Calculated properties

With PBEsol, we obtain for a single Pd adatom at a close-packed step of Mo(110) (remark: the same calculation in r2SCAN+rVV10 missed its lab check on metal adatoms) an adsorption energy at the step foot, relative to the free atom (negative = bound) of -5.216 eV.